Simulation summary

When the (110) surface of tetragonal Fe₂HfW [P4/mmm] (8.5 Å film) is calculated with DFT-PBEsol (remark: doubtful), the work function is 4.3 eV.